First-principles data

Calculations on the magnesium antimonide Mg3Sb2 in I-42d (temperature: 300, bands: hse06, carriers: electrons, doping: 19) with AMSET without the carriers' screening of phonons (r²SCAN's bands fitted to HSE06's, with spin-orbit coupling) yield an n-type Seebeck coefficient S (10¹⁹ cm⁻³, 300 K, AMSET) of -221 uV/K, a (S²σ)_max (n-type, T = 300 K, AMSET) of 10.0 μW/(cm K²), a maximum n-type power factor along the best axis at 300 K (AMSET) of 10.8 μW/(cm K²), an AMSET n-type PF_best/PF_worst at 300 K and the optimal doping for the best axis of 1.3 and a peak n-type ZT at 300 K with an assumed lattice thermal conductivity of 0.21.
Calculations on Ba4Bi3SnO12 in R-3 with r2SCAN yield an atomic volume of 16.0 Å3/atom.
Calculations on intermetallic HoScMg in Pnma with PBEsol yield an enthalpy of formation of 0.03 eV atom⁻¹.
Calculations on Zr2CN in P63/mmc with PBEsol yield an enthalpy of formation of -1.44 eV atom⁻¹.